compound  symmetry  case  theory  result
Ti2ZrNbO8  Pmm2  -  MACE-MPA-0 (machine-learned potential)  lowest zone-center optical phonon frequency (negative if imaginary) -133.6 cm^-1
SnSi7  Pmm2  -  PET-OMAD-S (machine-learned potential)  lowest zone-center optical phonon frequency (negative if imaginary) 70.37 cm^-1
WSeTe  -  isolated sheet, biaxial in-plane strain ε = +3%  r²SCAN  lowest zone-center optical phonon frequency (negative if imaginary) 138.1 cm^-1
Al2NiRu  P4/mmm  -2% (001) biaxial strain  PET-OMat-S (machine-learned potential)  lowest zone-center optical phonon frequency (negative if imaginary) 170.5 cm^-1
L12 Fe3Pt  Pm-3m  at 3 GPa  MACE-MPA-0 (machine-learned potential)  lowest zone-center optical phonon frequency (negative if imaginary) 131.4 cm^-1
SnZrBa2O6  P4/mmm  -  SevenNet-l3i5+D3(BJ) (machine-learned potential)  lowest zone-center optical phonon frequency (negative if imaginary) 83.24 cm^-1
GaAlP2  P3m1  at 1 GPa  GGA-PBEsol  lowest zone-center optical phonon frequency (negative if imaginary) 85.01 cm^-1; orientationally averaged electronic relative permittivity ε_r,∞ 9.430
silica (SiO2)  Pna2_1  -0.8% axial strain in the [001] direction  GGA-PBEsol  lowest zone-center optical phonon frequency (negative if imaginary) 99.91 cm^-1